Computed values

* PdBi in P63/mmc, r2SCAN-optimized geometry: r²SCAN + Boltzmann transport with a constant relaxation time (remark: this method missed its lab check on Hall coefficients for a constant mean free path) normal Hall coefficient at 295 K (low field along a, negative for n-type conduction) -0.904 ×10⁻¹⁰ m³/C, ordinary part of the weak-field Hall coefficient at 295 K for H//c (R_H < 0 if electron-like) -1.62 ×10⁻¹⁰ m³/C, directional mean of the ordinary Hall coefficient for ω_cτ ≪ 1 at 295 K (R_H < 0 for electrons) -1.14 ×10⁻¹⁰ m³/C
* permingeatite (Cu3SbSe4), r2SCAN-optimized geometry: r²SCAN+SOC + Boltzmann transport with a constant relaxation time (remark: the same calculation in r2SCAN missed its lab check on Hall coefficients for a constant mean free path) normal Hall coefficient at 295 K (low field along a, negative for n-type conduction) 0.925 ×10⁻¹⁰ m³/C, ordinary part of the weak-field Hall coefficient at 295 K for H//c (R_H < 0 if electron-like) -14.7 ×10⁻¹⁰ m³/C, directional mean of the ordinary Hall coefficient for ω_cτ ≪ 1 at 295 K (R_H < 0 for electrons) -4.28 ×10⁻¹⁰ m³/C
* auricupride (Cu3Au), r2SCAN-optimized geometry: PBEsol + Boltzmann transport with a constant relaxation time (remark: the same calculation in r2SCAN missed its lab check on Hall coefficients for a constant mean free path; the mean Hall coefficient's sign depends on the scattering that is assumed) low-field ordinary Hall constant at 295 K (positive if hole-like) 0.164 ×10⁻¹⁰ m³/C
* NbRh3 in P63/mmc, r2SCAN-optimized geometry: LAK + Boltzmann transport with a constant relaxation time (remark: the same calculation in r2SCAN missed its lab check on Hall coefficients for a constant mean free path; may not be converged) normal Hall coefficient at 295 K (low field along a, negative for n-type conduction) 2.40 ×10⁻¹⁰ m³/C, ordinary part of the weak-field Hall coefficient at 295 K for H//c (R_H < 0 if electron-like) 4.69 ×10⁻¹⁰ m³/C, directional mean of the ordinary Hall coefficient for ω_cτ ≪ 1 at 295 K (R_H < 0 for electrons) 3.16 ×10⁻¹⁰ m³/C
* Li2CuP in P63/mmc, r2SCAN structure: PBEsol + Boltzmann transport with a constant mean free path (remark: the same calculation in r2SCAN missed its lab check; so anisotropic that a polycrystal's value can lie far from the mean) normal Hall coefficient at 295 K (low field along a, negative for n-type conduction) -17.6 ×10⁻¹⁰ m³/C, ordinary part of the weak-field Hall coefficient at 295 K for H//c (R_H < 0 if electron-like) 22.4 ×10⁻¹⁰ m³/C, directional mean of the ordinary Hall coefficient for ω_cτ ≪ 1 at 295 K (R_H < 0 for electrons) -4.25 ×10⁻¹⁰ m³/C
* CrB-type SrGe, r2SCAN-relaxed structure, c < a < b: HSE06 + Boltzmann transport with a constant mean free path (remark: the same calculation in r2SCAN missed its lab check; so anisotropic that a polycrystal's value can lie far from the mean) normal Hall coefficient at 295 K (low field along a, negative for n-type conduction) -20.4 ×10⁻¹⁰ m³/C, normal Hall coefficient at 295 K (low field along b, negative for n-type conduction) 9.32 ×10⁻¹⁰ m³/C, ordinary part of the weak-field Hall coefficient at 295 K for H//c (R_H < 0 if electron-like) -19.1 ×10⁻¹⁰ m³/C, directional mean of the ordinary Hall coefficient for ω_cτ ≪ 1 at 295 K (R_H < 0 for electrons) -10.1 ×10⁻¹⁰ m³/C
* SrHgPb in P63mc, r2SCAN structure: PBEsol + Boltzmann transport with a constant mean free path (remark: the same calculation in r2SCAN missed its lab check) normal Hall coefficient at 295 K (low field along a, negative for n-type conduction) -46.3 ×10⁻¹⁰ m³/C, ordinary part of the weak-field Hall coefficient at 295 K for H//c (R_H < 0 if electron-like) -24.3 ×10⁻¹⁰ m³/C, directional mean of the ordinary Hall coefficient for ω_cτ ≪ 1 at 295 K (R_H < 0 for electrons) -38.9 ×10⁻¹⁰ m³/C
* Li2PtGa in F-43m, r2SCAN structure: r²SCAN+SOC + Boltzmann transport with a constant mean free path (remark: the same calculation in r2SCAN missed its lab check; the mean Hall coefficient's sign depends on the scattering that is assumed) low-field ordinary Hall constant at 295 K (positive if hole-like) -0.325 ×10⁻¹⁰ m³/C
* LaIrIn2 in Cmcm, after r2SCAN structural relaxation, unit cell with a < c < b: r²SCAN + Boltzmann transport with a constant mean free path (remark: this method missed its lab check; the mean Hall coefficient's sign depends on the scattering that is assumed) normal Hall coefficient at 295 K (low field along a, negative for n-type conduction) -5.91 ×10⁻¹⁰ m³/C, normal Hall coefficient at 295 K (low field along b, negative for n-type conduction) 1.17 ×10⁻¹⁰ m³/C, ordinary part of the weak-field Hall coefficient at 295 K for H//c (R_H < 0 if electron-like) -2.00 ×10⁻¹⁰ m³/C, directional mean of the ordinary Hall coefficient for ω_cτ ≪ 1 at 295 K (R_H < 0 for electrons) -2.25 ×10⁻¹⁰ m³/C
* Zr5Pb3Te in P63/mcm, r2SCAN structure: PBEsol + Boltzmann transport with a constant relaxation time (remark: the same calculation in r2SCAN missed its lab check on Hall coefficients for a constant mean free path) normal Hall coefficient at 295 K (low field along a, negative for n-type conduction) 24.3 ×10⁻¹⁰ m³/C, ordinary part of the weak-field Hall coefficient at 295 K for H//c (R_H < 0 if electron-like) -16.9 ×10⁻¹⁰ m³/C, directional mean of the ordinary Hall coefficient for ω_cτ ≪ 1 at 295 K (R_H < 0 for electrons) 10.5 ×10⁻¹⁰ m³/C
* phi-AgIn2 in I4/mcm, r2SCAN-optimized geometry: r²SCAN + Boltzmann transport with a constant mean free path (remark: this method missed its lab check; the mean Hall coefficient's sign depends on the scattering that is assumed; the bands' parts of the mean Hall coefficient nearly cancel, so unequal scattering could change even its sign) normal Hall coefficient at 295 K (low field along a, negative for n-type conduction) 0.712 ×10⁻¹⁰ m³/C, ordinary part of the weak-field Hall coefficient at 295 K for H//c (R_H < 0 if electron-like) -0.400 ×10⁻¹⁰ m³/C, directional mean of the ordinary Hall coefficient for ω_cτ ≪ 1 at 295 K (R_H < 0 for electrons) 0.341 ×10⁻¹⁰ m³/C
* CaIn2 in P63/mmc, r2SCAN-optimized geometry: LAK + Boltzmann transport with a constant mean free path (remark: the same calculation in r2SCAN missed its lab check; the mean Hall coefficient's sign depends on the scattering that is assumed; so anisotropic that a polycrystal's value can lie far from the mean) normal Hall coefficient at 295 K (low field along a, negative for n-type conduction) -0.721 ×10⁻¹⁰ m³/C, ordinary part of the weak-field Hall coefficient at 295 K for H//c (R_H < 0 if electron-like) -12.3 ×10⁻¹⁰ m³/C, directional mean of the ordinary Hall coefficient for ω_cτ ≪ 1 at 295 K (R_H < 0 for electrons) -4.59 ×10⁻¹⁰ m³/C
* Ba2MgIr4Ge4 in Cmcm, r2SCAN-optimized geometry with lattice parameters b < a < c: LAK + Boltzmann transport with a constant relaxation time (remark: the same calculation in r2SCAN missed its lab check on Hall coefficients for a constant mean free path; a component's sign depends on the scattering that is assumed; so anisotropic that a polycrystal's value can lie far from the mean) normal Hall coefficient at 295 K (low field along a, negative for n-type conduction) 0.701 ×10⁻¹⁰ m³/C, normal Hall coefficient at 295 K (low field along b, negative for n-type conduction) -3.10 ×10⁻¹⁰ m³/C, ordinary part of the weak-field Hall coefficient at 295 K for H//c (R_H < 0 if electron-like) 9.31 ×10⁻¹⁰ m³/C, directional mean of the ordinary Hall coefficient for ω_cτ ≪ 1 at 295 K (R_H < 0 for electrons) 2.31 ×10⁻¹⁰ m³/C
* Bi2Ta3S6 in P63/mcm, r2SCAN structure: r²SCAN+SOC + Boltzmann transport with a constant relaxation time (remark: the same calculation in r2SCAN missed its lab check on Hall coefficients for a constant mean free path) normal Hall coefficient at 295 K (low field along a, negative for n-type conduction) 15.0 ×10⁻¹⁰ m³/C, ordinary part of the weak-field Hall coefficient at 295 K for H//c (R_H < 0 if electron-like) 16.3 ×10⁻¹⁰ m³/C, directional mean of the ordinary Hall coefficient for ω_cτ ≪ 1 at 295 K (R_H < 0 for electrons) 15.4 ×10⁻¹⁰ m³/C
* 1H-CaAlSi, r2SCAN-optimized geometry: r²SCAN + Boltzmann transport with a constant relaxation time (remark: this method missed its lab check on Hall coefficients for a constant mean free path; the mean Hall coefficient's sign depends on the scattering that is assumed) normal Hall coefficient at 295 K (low field along a, negative for n-type conduction) 0.699 ×10⁻¹⁰ m³/C, ordinary part of the weak-field Hall coefficient at 295 K for H//c (R_H < 0 if electron-like) 0.018 ×10⁻¹⁰ m³/C, directional mean of the ordinary Hall coefficient for ω_cτ ≪ 1 at 295 K (R_H < 0 for electrons) 0.472 ×10⁻¹⁰ m³/C
* Ca2InN in Cmcm, after r2SCAN structural relaxation, unit cell with a < c < b: r²SCAN + Boltzmann transport with a constant mean free path (remark: this method missed its lab check; so anisotropic that a polycrystal's value can lie far from the mean; numerically unsure, as it hardly conducts in one direction) normal Hall coefficient at 295 K (low field along a, negative for n-type conduction) 9.38 ×10⁻¹⁰ m³/C, normal Hall coefficient at 295 K (low field along b, negative for n-type conduction) 6.35 ×10⁻¹⁰ m³/C, ordinary part of the weak-field Hall coefficient at 295 K for H//c (R_H < 0 if electron-like) 13.7 ×10⁻¹⁰ m³/C, directional mean of the ordinary Hall coefficient for ω_cτ ≪ 1 at 295 K (R_H < 0 for electrons) 9.82 ×10⁻¹⁰ m³/C